Relaxed structures from a DFT study of the reaction RuCl4* → RuCl3* + Cl* on Ru/Si-terminated CsCl-type RuSi(110) precovered with 7.2 CH3 per nm²

They can include metastable forms and reference structures, such as a clean host or a free molecule. Learned potentials proposed many of the starting structures, and made any amorphous part.

A slab (C7H21Ru32Si32), relaxed in rev-vdW-DF2 with the first 32 atoms held:
92
Lattice="10.1525 0 0 -3.3842 9.5719 0 0 0 25" pbc="T T F"
Ru 0.846 1.196 6
Si 3.384 1.196 6
Ru 5.922 1.196 6
Si 8.46 1.196 6
Si 0 3.59 6
Ru 2.538 3.59 6
Si 5.076 3.59 6
Ru 7.614 3.59 6
Ru -0.846 5.982 6
Si 1.692 5.982 6
Ru 4.23 5.982 6
Si 6.768 5.982 6
Si -1.692 8.375 6
Ru 0.846 8.375 6
Si 3.384 8.375 6
Ru 5.922 8.375 6
Si 0 0 8.072
Ru 2.538 0 8.072
Si 5.076 0 8.072
Ru 7.614 0 8.072
Ru -0.846 2.393 8.072
Si 1.692 2.393 8.072
Ru 4.23 2.393 8.072
Si 6.768 2.393 8.072
Si -1.692 4.786 8.072
Ru 0.846 4.786 8.072
Si 3.384 4.786 8.072
Ru 5.922 4.786 8.072
Ru -2.538 7.179 8.072
Si 0 7.179 8.072
Ru 2.538 7.179 8.072
Si 5.076 7.179 8.072
Ru 5.927 1.197 9.989
Ru 7.636 3.624 10.047
Ru 4.217 5.96 10.048
Ru 0.822 8.345 10.022
Ru -0.858 5.981 10.1
Si 1.7 5.994 10.143
Ru 5.957 8.383 10.088
Ru 0.833 1.2 10.166
Si 3.434 1.179 10.165
Si 8.425 1.214 10.175
Si -0.024 3.614 10.191
Ru 2.538 3.571 10.169
Si 5.123 3.568 10.197
Si 6.733 5.98 10.183
Si -1.678 8.364 10.198
Si 3.385 8.405 10.202
Ru 7.552 0.084 12.116
Ru 4.361 2.288 12.112
Ru 9.178 2.426 12.133
Si 1.553 2.466 12.148
Ru 5.886 4.827 12.13
Ru 0.834 4.888 12.136
Ru 2.53 7.207 12.066
Ru -0.715 9.56 12.1
Si 8.457 4.747 12.209
Ru 7.624 7.148 12.209
Si 0.022 7.266 12.176
Si 3.425 4.777 12.282
Si 6.808 9.457 12.255
Si 5.112 7.221 12.695
Si 6.694 2.452 12.902
Si 1.768 9.533 12.91
C 2.406 1.827 13.783
C 9.555 0.723 13.928
H 2.453 0.707 13.985
H 9.469 1.856 14.041
H 3.446 2.212 14.007
C 2.428 4.968 14.01
H 1.296 4.811 14.087
H 8.591 0.321 14.297
C -2.18 7.049 14.387
H 2.598 5.951 14.465
H 1.794 2.196 14.626
H -1.162 6.712 14.634
C 4.797 7.238 14.613
H 0.163 0.461 14.684
H 2.835 4.201 14.684
C 6.757 2.72 14.818
H -2.322 8.044 14.833
C 1.662 9.361 14.836
H 7.267 6.349 14.852
H 3.801 7.612 14.885
H 7.13 3.737 15.023
H 4.907 6.211 15
H 5.55 7.862 15.114
H 1.289 8.356 15.093
H 4.367 0.524 15.295
H 7.421 2.011 15.338
H 5.751 2.63 15.256
H 2.652 9.49 15.3
